{"compound": "orthorhombic PtZrGe", "space_group": "Pnma, orthorhombic", "system": "(112) slab", "method": "DFT-r2SCAN", "surface energy [J/m2]": 1.8}
{"compound": "KW3Te3", "space_group": "P63/m", "system": "(21-30) surface", "method": "r2SCAN+rVV10", "surface energy [J/m2]": 0.3}
{"compound": "triclinic BeCu2SiTe3Se", "space_group": "P1, triclinic", "system": "(101) slab", "method": "DFT-r2SCAN", "surface energy [J/m2]": 0.4}
{"compound": "monoclinic GaTlI4", "space_group": "P2_1/c, monoclinic", "system": "(101) slab", "method": "r2SCAN+rVV10", "surface energy [J/m2]": 0.2}
{"compound": "tetragonal ZnTa5", "space_group": "P4/mmm, tetragonal", "system": "(001) slab", "method": "DFT-r2SCAN", "surface energy [J/m2]": 2.2}
{"compound": "tetragonal Ni2WTa3N", "space_group": "I4_1/amd, tetragonal", "system": "(103) slab, no spin", "method": "DFT-r2SCAN", "surface energy [J/m2]": 3.1}
{"compound": "orthorhombic Ti3Ca4O10", "space_group": "Pmc2_1, orthorhombic", "system": "(010) slab", "method": "DFT-r2SCAN", "remark": "perhaps lowered by a distortion", "surface energy [J/m2]": 1.0}
{"compound": "orthorhombic CuZrGe", "space_group": "Pnma, orthorhombic", "system": "(210) slab", "method": "DFT-r2SCAN", "surface energy [J/m2]": 1.6}
{"compound": "monoclinic Rh6Pt3Se16", "space_group": "P2/m, monoclinic", "system": "(001) slab", "method": "r2SCAN+rVV10", "surface energy [J/m2]": 0.4}
{"compound": "Fe2CoB3", "space_group": "P-1", "system": "(102) surface", "method": "DFT-r2SCAN", "surface energy [J/m2]": 2.1}
{"compound": "monoclinic BaSb3", "space_group": "C2/m, monoclinic", "system": "(111) slab", "method": "r2SCAN+rVV10", "surface energy [J/m2]": 0.5}
{"compound": "Pd6Zn2B", "space_group": "Fm-3m", "system": "(111) surface", "method": "DFT-r2SCAN", "surface energy [J/m2]": 1.4}
{"compound": "monoclinic Ag4In4TeO32S7", "space_group": "Cm, monoclinic", "system": "(20-1) slab", "method": "DFT-r2SCAN", "surface energy [J/m2]": 0.4}
{"compound": "orthorhombic GaO", "space_group": "Pbca, orthorhombic", "system": "(010) slab", "method": "DFT-r2SCAN", "surface energy [J/m2]": 1.1}
{"compound": "hexagonal NbP", "space_group": "P-6m2, hexagonal", "system": "(11-22) slab", "method": "DFT-r2SCAN", "surface energy [J/m2]": 2.3}
{"compound": "rhombohedral AlIn3O6", "space_group": "R-3, rhombohedral", "system": "(21-31) slab", "method": "DFT-r2SCAN", "remark": "may be polar", "surface energy [J/m2]": 1.3}
{"compound": "tetragonal Be3GePN5", "space_group": "P-4, tetragonal", "system": "(210) slab", "method": "DFT-r2SCAN", "remark": "may be polar", "surface energy [J/m2]": 2.9}
{"compound": "YGa3Te6", "space_group": "P-31c", "system": "(30-31) surface", "method": "r2SCAN+rVV10", "surface energy [J/m2]": 0.3}
{"compound": "CuHgBeAlTe4", "space_group": "Pc", "system": "(110) surface", "method": "r2SCAN+rVV10", "surface energy [J/m2]": 0.3}
{"compound": "Sc2RuPt", "space_group": "Fm-3m", "system": "(110) surface", "method": "DFT-r2SCAN", "surface energy [J/m2]": 1.9}
{"compound": "monoclinic WSrO4", "space_group": "P2_1/c, monoclinic", "system": "(120) slab", "method": "r2SCAN+rVV10", "surface energy [J/m2]": 0.6}
{"compound": "hexagonal Co3Sc2Si", "space_group": "P6_3/mmc, hexagonal", "system": "(10-11) slab", "method": "DFT-r2SCAN", "surface energy [J/m2]": 2.0}
{"compound": "monoclinic Pd2CuTe2", "space_group": "C2, monoclinic", "system": "(22-1) slab", "method": "DFT-r2SCAN", "surface energy [J/m2]": 0.5}
{"compound": "Ge2Nb9S6", "space_group": "P-62m", "system": "(11-20) surface", "method": "DFT-r2SCAN", "surface energy [J/m2]": 0.9}